DFT results

Formula & Symmetry & System & lab value & Method & Result \\
\hline
MgBe$_{2}$S$_{4}$ & Pnnm, #58 & compare: mixture & - & BEEF-vdW & BEEF-vdW formation energy -0.992 eV/atom; Bayesian error estimate for the energy of formation (BEEF-vdW) 0.192 eV/atom; ensemble spread of the energy of decomposition into competing phases 23 meV/atom; share of ensemble functionals that energetically favor it over the mixture of competing phases 1 % \\
RbCa(OH)$_{3}$ & P1, #1 & compare: mixture & - & BEEF-vdW & BEEF-vdW formation energy -1.654 eV/atom; Bayesian error estimate for the energy of formation (BEEF-vdW) 0.163 eV/atom; ensemble spread of the energy of decomposition into competing phases 3 meV/atom; share of ensemble functionals that energetically favor it over the mixture of competing phases 0.0 % \\
Zr5S9Cl2 & C2/m & compare: mixture & - & BEEF-vdW & BEEF-vdW formation energy -1.601 eV/atom; Bayesian error estimate for the energy of formation (BEEF-vdW) 0.131 eV/atom; ensemble spread of the energy of decomposition into competing phases 4 meV/atom; share of ensemble functionals that energetically favor it over the mixture of competing phases 0.0 % \\
Ni2In-type Zr$_{2}$Al & - & compare: elements & - & BEEF-vdW & BEEF-vdW formation energy -0.363 eV/atom; Bayesian error estimate for the energy of formation (BEEF-vdW) 0.015 eV/atom \\
TiCoH$_{4}$ & P4/nmm, #129 & compare: mixture & - & BEEF-vdW & BEEF-vdW formation energy -0.063 eV/atom; Bayesian error estimate for the energy of formation (BEEF-vdW) 0.082 eV/atom; ensemble spread of the energy of decomposition into competing phases 38 meV/atom; share of ensemble functionals that energetically favor it over the mixture of competing phases 0.0 % \\
RbKCl & P4/nmm, #129 & compare: mixture & - & BEEF-vdW & BEEF-vdW formation energy -1.368 eV/atom; Bayesian error estimate for the energy of formation (BEEF-vdW) 0.115 eV/atom; ensemble spread of the energy of decomposition into competing phases 9 meV/atom; share of ensemble functionals that energetically favor it over the mixture of competing phases 0.0 % \\
CsAcCdTe3 & Cmcm & compare: mixture & - & BEEF-vdW & BEEF-vdW formation energy -1.196 eV/atom; Bayesian error estimate for the energy of formation (BEEF-vdW) 0.094 eV/atom; ensemble spread of the energy of decomposition into competing phases 20 meV/atom; share of ensemble functionals that energetically favor it over the mixture of competing phases 80 % \\
NbNS4 & P-1 & compare: mixture & - & BEEF-vdW & BEEF-vdW formation energy -0.541 eV/atom; Bayesian error estimate for the energy of formation (BEEF-vdW) 0.039 eV/atom; ensemble spread of the energy of decomposition into competing phases 38 meV/atom; share of ensemble functionals that energetically favor it over the mixture of competing phases 48 % \\
Ti$_{2}$Ta$_{3}$C$_{3}$N$_{2}$ & I4/mmm, #139 & compare: mixture & - & BEEF-vdW & BEEF-vdW formation energy -0.967 eV/atom; Bayesian error estimate for the energy of formation (BEEF-vdW) 0.179 eV/atom; ensemble spread of the energy of decomposition into competing phases 8 meV/atom; share of ensemble functionals that energetically favor it over the mixture of competing phases 0.0 % \\
SrCO$_{3}$ & R3m, #160 & compare: structure & SrCO3 (strontianite, Pnma): formation enthalpy -1218 kJ/mol (298 K) & BEEF-vdW & BEEF-vdW formation energy -2.298 eV/atom; Bayesian error estimate for the energy of formation (BEEF-vdW) 0.175 eV/atom; BEEF-vdW energy relative to the lower-energy structure reported in its trial 37 meV/atom; uncertainty in the energy above the trial's reported lower-energy polymorph 2 meV/atom; ensemble probability of a negative energy relative to the trial's reported lower-energy structure 0.0 % \\
Ba$_{2}$RhNbO$_{6}$ & Fm-3m, #225 & compare: elements & - & BEEF-vdW & BEEF-vdW formation energy -2.428 eV/atom; Bayesian error estimate for the energy of formation (BEEF-vdW) 0.296 eV/atom \\
NdH(BH4)2 & Cm & compare: mixture & - & BEEF-vdW & BEEF-vdW formation energy -0.250 eV/atom; Bayesian error estimate for the energy of formation (BEEF-vdW) 0.104 eV/atom; ensemble spread of the energy of decomposition into competing phases 8 meV/atom; share of ensemble functionals that energetically favor it over the mixture of competing phases 0.0 % \\